Calculated properties

Formula & Symmetry & Case & Theory & Remark & Result \\
\hline
initially bare amorphous InGaZnO4 surface at an adsorbed HCl coverage of 6.0 nm⁻² & - & reaction HCl(g) → HCl(surface, split or whole), A = 1.16 nm² per surface cell & rev-vdW-DF2//r²SCAN+rVV10 & not checked against measurements; a rebuilt layer, which a real surface needn't reach; one patch of a glass that a learned potential made & average reaction energy from zero to this coverage -1.72 eV; ΔEr averaged over the coverage interval starting at 3.4 nm⁻² and ending at this coverage -1.30 eV \\
protolytic elimination of CH3CHCH2 from Rh(CH2CHCH2)3 + HCOOH to form Rh(CH2CHCH2)2(HCOO) in the gas phase & - & - & transition-state theory with Eckart tunneling on r²SCAN-D4//ωB97X-D3(BJ) & the same calculation in ωB97M-V missed its lab check on rates; part of the path wasn't followed, so the barrier may be higher & log10 k at 100 °C (high-pressure limit, k in cm³ molecule⁻¹ s⁻¹) -20.6; log10 k at 200 °C (high-pressure limit, k in cm³ molecule⁻¹ s⁻¹) -19.5; log10 k at 300 °C (high-pressure limit, k in cm³ molecule⁻¹ s⁻¹) -18.7; log10 k at 400 °C (high-pressure limit, k in cm³ molecule⁻¹ s⁻¹) -18.1 \\
gaseous CH3CH2CHNHCH(CH3)CH2CH3 & - & - & ωB97M-V//ωB97X-D3(BJ) & not checked against measurements; the ion is at best metastable & EA_ad -0.25 eV \\
substitutional B at the Ti site 1.8 Å below the Si-terminated C54-TiSi2(111) surface & - & unit cell with a < b < c, B leaves the site during geometry optimization & BEEF-vdW on rescaled rev-vdW-DF2 geometries & the same calculation in rev-vdW-DF2 missed its lab check on pure metals; the clean surface is partly reconstructed; a host atom moved far off its site; metastable, as the impurity lies lower away from the site; reference state: metastable, as the impurity lies lower away from the site & segregation energy relative to the equivalent site 4.7 Å below the surface (negative if this site is favored) -0.77 eV \\
amorphous Ga-Zn oxide (Ga:Zn = 5:1) & - & Ga atom (neighbours O at 1.86, 1.87, 1.91 and 1.91 Å; nearest metal Ga at 2.84 Å; 1.83 Å from the defect) at an O vacancy (charge +1; the missing O was bonded to 3 Ga; nearest metals Ga at 1.7 Å, Ga at 1.8 Å, Ga at 2.3 Å, Ga at 3.4 Å and Ga at 3.4 Å) & HSE06 on r²SCAN geometries & a learned potential made the glass; this form is never the stable one in HSE06 & s contribution to the local spin moment in the PAW sphere 0.018 electrons; np↑ − np↓ within the atomic PAW sphere 0.032 electrons; d spin density integrated over the atom's PAW sphere 0.017 electrons \\
a-SiO2 (4.1 OH/nm²) & - & (cyclopentadienyl)indium adsorbed on a full inhibitor layer of (dimethylamino)trimethylsilane (bound by SiMe3(NMe2) + H* → SiC3H9* + C2H7N; 2.8 per nm²), less one molecule per cell,, in-plane cell area 1.45 nm², pressure of the gas 10 Pa & transition-state theory on HSE06-D3(BJ)//r²SCAN+rVV10 & not checked against measurements; one patch of a glass that a learned potential made; the slab has a lower form; with estimated vibrations & base-10 logarithm of the equilibrium fractional coverage of the intact adsorbate at 250 °C, without reactions -6.6 \\
amorphous Si3N4 film surface with NH2 and NH site densities of 4.3 and 4.3 nm⁻², respectively & - & methanethiol adsorbed, in-plane cell area 1.16 nm², pressure of the gas 10 Pa & transition-state theory on HSE06-D3(BJ)//r²SCAN+rVV10 & not checked against measurements; one patch of a glass that a learned potential made; the slab has a lower form & base-10 logarithm of the equilibrium fractional coverage of the intact adsorbate at 250 °C, without reactions -5.6 \\
clean Ru(0001) surface & - & (dimethylamino)dimethyl(3,3,3-trifluoropropyl)silane adsorbed, slab cell with a surface area of 1.01 nm² & RPBE//r²SCAN+rVV10 & not checked against measurements & energy of molecular adsorption, with negative values meaning bound 0.92 eV \\
gaseous C5Me5 & - & name: pentamethylcyclopentadienyl radical & binary-encounter-Bethe (BEB) theory on Hartree-Fock orbitals with an ωB97M-V threshold & not checked against measurements & total ionization cross section at an incident electron energy of 50 eV 22.4 Å²; total ionization cross section at an incident electron energy of 70 eV 23.8 Å²; total ionization cross section at an incident electron energy of 100 eV 23.2 Å²; total ionization cross section at an incident electron energy of 200 eV 18.3 Å²; total ionization cross section at an incident electron energy of 500 eV 10.7 Å²; total ionization cross section at an incident electron energy of 1000 eV 6.48 Å² \\
Co at the coincidence interface of Mo(001) with TiN(001) & - & one solute atom per 0.79 nm², matched at 8:9 surface cells, rotated by 45°, TiN strained by -0.7% and -0.7% & r2SCAN & not checked against measurements; an idealized interface, with no sites tried inside the TiN & E_seg,FS (solute, bulk Mo substitutional site to Mo fracture surface, negative if bound) -1.03 eV \\
clean Mo(110) surface & - & reaction InMe3 → InMe2* + Me* (InMe3 = trimethylindium) at a full inhibitor layer of butanethiol (bound by BuSH → C4H9S* + ½ H2; 5.9 per nm²), slab cell with a surface area of 1.54 nm² & optB88-vdW//r²SCAN+rVV10 & not checked against measurements; the inhibitors move aside, over an unknown barrier & ΔEr for forming the adsorbed products from the non-interacting reactants 1.58 eV \\
orthorhombic AuTe2Cl & Cmcm, #63 & after r2SCAN structural relaxation, unit cell with a < c < b & HSE06 + Boltzmann transport with a constant mean free path & the same calculation in r2SCAN missed its lab check; without dispersion, so weakly bound layers or chains may lie too far apart; its Fermi surface is small, so slight doping could change this greatly; a component's sign depends on the scattering that is assumed; so anisotropic that a polycrystal's value can lie far from the mean; numerically unsure, as it hardly conducts in one direction & 295 K ordinary Hall coeff. (low field, B along a, − for electrons, + for holes) -1890 ×10⁻¹⁰ m³/C; weak-field ordinary Hall coefficient at 295 K with the magnetic field along the b axis 487 ×10⁻¹⁰ m³/C; low-field ordinary Hall coefficient RH at 295 K for B ∥ c 678 ×10⁻¹⁰ m³/C; orientation-averaged normal Hall coefficient at 295 K (low field, negative for n-type conduction) -240 ×10⁻¹⁰ m³/C \\
an isolated pair of neutral Ti and Ta atoms & - & lowest electronic state found, head-on collision, by centre-of-mass energy & scalar-relativistic PBE0 & not checked against measurements; lacks spin-orbit coupling, which matters here & distance of closest approach at 1 eV 1.654 Å; distance of closest approach at 3 eV 1.588 Å; distance of closest approach at 10 eV 1.457 Å; distance of closest approach at 30 eV 1.280 Å; distance of closest approach at 100 eV 1.049 Å \\
α-quartz GeO2 & P3121 & interstitial H, in its lowest form at each charge & r2SCAN & not checked against measurements & P_min (q = +1, EF at VBM), lowest principal value of the elastic dipole tensor Pij (P > 0 for expansion) -2.1 eV; second-largest principal value of the elastic dipole tensor Pij at q = +1 with the Fermi level at the valence band edge (positive sign for expansion) 0.4 eV; largest eigenvalue of the defect force-dipole tensor at charge +1, with the Fermi level at the valence band edge (positive when the defect expands the lattice) 2.0 eV \\
anatase polymorph of TiO2 with 1 Sc and 1 Ta incorporated substitutionally at Ti sites for every 8 formula units & - & most stable ordering identified (P-42m), optimized at zero stress, undistorted anatase axes labeled so that a ≤ b & PBEsol & the same calculation in r2SCAN+rVV10 missed its lab check & frequency of the soft mode polarized along a 51 cm⁻¹; polar soft-mode frequency ωSM along b 51 cm⁻¹; polar soft-mode frequency ωSM along c 340 cm⁻¹; relative contribution of the soft mode to the lattice dielectric constant along a 0.15; ratio of the soft-mode dielectric strength to the ionic permittivity along b 0.15; soft-mode dielectric strength normalised to the sum over all polar phonons (E ∥ c) 0.61 \\
H interstitial near the amorphous HfO2/amorphous SiO2 interface & - & 0.5 Å inside a-SiO2 from interface 2, coordinated by 1 O (q = +1) or 1 Si (q = -1) & HSE06 & one site in one model; this method missed its lab check; includes rebonding & 1D configuration coordinate offset ΔQ, charge states +1/-1 15.9 amu^½ Å \\
adsorbed fluorine atom on a freestanding β-Sb monolayer & - & - & rev-vdW-DF2 & such values missed their lab check & charge-state transition level (1+/0) referenced to the VBM -0.17 eV; charge-state transition level (1+/0) under the CBM 1.39 eV; ε(+1/0) vs. vacuum -5.12 eV; charge-state transition level (0/1-) referenced to the VBM 0.59 eV; charge-state transition level (0/1-) under the CBM 0.63 eV; ε(0/-1) vs. vacuum -4.36 eV \\
the reaction Rh(CH3C(O)CHC(CH2)O)(CO)2* → Rh(CO)2* + CH3C(O)CHC(CH2)O* on Rh(211) & - & - & rev-vdW-DF2 & an earlier saddle may be higher & stretched Rh-O bond length in the TS geometry (bond breaking) 3.41 Å; absolute value of the transition-state imaginary frequency, frozen slab 43 cm⁻¹; Bader charge on the adsorbate in the transition state (net) -0.99 e; ZPVE correction to the forward barrier height 0.00 eV \\
a-In–Ga–Zn–O with cation ratio In:Ga:Zn = 2:2:1 & - & In atom (bonded to 6 O; 3.91 Å from the defect) at interstitial H (charge +1; as a hydroxyl; nearest metals Ga at 2.4 Å, Zn at 2.5 Å, Ga at 2.5 Å, Ga at 2.8 Å and In at 2.9 Å) & r2SCAN & not checked against measurements; a learned potential made the glass; includes a lasting rearrangement of the glass; without the cell's charged background, about 0.2 eV higher per unit of positive charge; with the core hole its sign may differ & initial-state contribution to the In 1s binding energy shift from the average over In atoms in the defect-free film 0.18 eV; initial-state ΔBE(In 1s) vs. the same atom without the defect -0.02 eV \\
aqueous etch step in which water breaks the Si-H bond of SiGeSn (modeled as the cluster Si(SiH3)(SnH3)(OH)-H) & - & model with 3 extra explicit waters, reacting directly in pure water without forming an adduct & LC-ωPBE-D3(BJ)/SMD//B3LYP-D4 & this method missed its lab check & ΔGRC relative to isolated reactants (T = 25 °C) 12.1 kJ/mol; transition-state Gibbs energy with respect to the separated reactants at 25 °C (Si-O bond forming, Si-H bond breaking, 3 hydrogen transfers) 113.2 kJ/mol; Gibbs free energy change from the separated reactants to the product complex at 25 °C -61.9 kJ/mol \\
slab model of the orthorhombic Pca21 Hf0.5Zr0.5O2 (011) surface (free-standing, 8 cation layers) & - & polar axis: c, ordering: alternate Hf and Zr planes, cell area: 37 Å², adsorbed per face: 4 H2O/cell, positive-to-negative face transfer: 1 H⁺/cell & r²SCAN+rVV10 & not checked against measurements & effective coordination number CN_eff for cation plane 7, starting from the surface with positive polarization charge 6.8; effective coordination number CN_eff for cation plane 8, starting from the surface with positive polarization charge 6.3 \\
orthorhombic titanium silicide TiSi & Pnma, #62 & H(i), most stable position, H coordination: 4 Ti + 4 Si, H source: H2(g) & RPBE on rescaled r²SCAN geometries & not checked against measurements & heat of solution without zero-point correction 0.37 eV; zero-point-corrected dissolution energy (zero-point term from r²SCAN) 0.41 eV \\
perovskite SrTiO3:Hf (1 Hf_Ti per 4 f.u.) & - & film orientation: (001), in-plane lattice: clamped to SrRuO3, space group: P4, axes: pseudocubic with a ≤ b & r²SCAN+rVV10 & not checked against measurements; functionals give different space groups; for one orientation of the dopants; omits the quantum motion that keeps real SrTiO3 non-polar; includes local shifts around the defects & mean polar off-centring of titanium along the a axis 0.000 Å; site-averaged Ti polar displacement δb 0.000 Å; mean Ti polar displacement along the c axis 0.085 Å \\
the gas-phase ligand exchange Al(CH3CH(CH3)O)(CH3)2 + SiH2Cl2 → Al(CH3CH(CH3)O)(CH3)Cl + SiH2ClCH3 & - & - & PW6B95-D3(BJ)//ωB97X-D3(BJ) & not checked against measurements & enthalpy of reaction at 298 K -81.1 kJ/mol \\
alpha-Al2O3 & - & V(Al), charge +3, spin 2, about C1 symmetry, nucleus: O with 1 O at 1.49 Å and 2 Al at 2.08 to 2.15 Å, 2.67 Å from the atom with the most spin & PBEsol on HSE06 geometries & a lower, rearranged state exists; the state is in doubt; the ground state is unsure & isotropic part of the ¹⁷O hyperfine tensor -5.42 MHz; ¹⁷O axial hyperfine parameter b with A∥ = a + 2b 3.90 MHz; ¹⁷O NQCC -18.4 MHz; integrated spin magnetization in the atom's Voronoi volume 0.189 electrons \\
S at the Cu Σ3 (111)[1-10] symmetric tilt GB (fcc) & - & A = 0.66 nm² per solute & r2SCAN & not checked against measurements & surface segregation energy from a substitutional site in bulk Cu, solute left at its as-cleaved site (negative if bound) -1.56 eV \\
bare GaAs(110) & - & C atom (in CH3; bonded to 3 H, and to Ga of the surface) of reacted InMe3 (split into C2H6In (on As) and CH3 (on Ga)), coverage 0.74 per nm² & r²SCAN ΔSCF on r²SCAN+rVV10 geometries & its lab check passed, but had no case like this; other products may be lower & C 1s core ionization energy (relative to the vacuum level of the surface with no adsorbate, calibrated using one experimental peak) 288.02 eV \\
monoclinic yttrium aluminum nitride YAl3N4 & Cm, #8 & Ge(Y), ordered alloy, chemical potentials referenced to the elemental phases & HSE06 & a hybrid suits this metal reservoir poorly; not checked against measurements & formation energy for EF in the middle of the band gap 0.78 eV; q minimizing the formation energy E_f(q) at EF = Eg/2 above the VBM 1 e; defect formation energy at the valence band maximum (q = +1) -1.09 eV \\
(10-10) face of AlN with no preadsorbed species & - & etch step CH3Cl(g) → CH3 (on 1 Al and 1 N) + Cl (on 1 Al) (CH3Cl breaking its C-Cl bond), 0.93 nm² slab model & RPBE//r²SCAN+rVV10 & not checked against measurements & ΔE‡ relative to the adsorbed reactants 1.33 eV; transition-state energy minus the sum of the isolated reactant energies 0.94 eV; reverse barrier 2.77 eV \\
gas-phase electron-impact dissociative ionization SiF3(NH2) + e⁻ → F⁺ + SiF2(NH2) + 2e⁻ & - & - & r²SCAN-D4//ωB97X-D3(BJ) & not checked against measurements & thermodynamic threshold (T = 0 K) 24.36 eV \\
Zr-substituted polar orthorhombic HfO2 (75% of cation sites) with plane-by-plane dopant filling of adjacent cation planes normal to the Pca2_1 c axis & - & fully relaxed Zr24Hf8O64 supercell, single-domain, x_1 along the long axis and x_3 along P, with P referenced to fluorite & r²SCAN+rVV10 & not checked against measurements & elastic stiffness C11 388 GPa; elastic stiffness C22 397 GPa; elastic stiffness C33 383 GPa; elastic stiffness C23 129 GPa; elastic stiffness C13 113 GPa; elastic stiffness C12 151 GPa \\
cubic zirconium phosphide ZrP & Fm-3m, #225 & - & LAK & not checked against measurements & ρ₀λ product (constant mean free path approximation) 9.51 ×10⁻¹⁶ Ω m² \\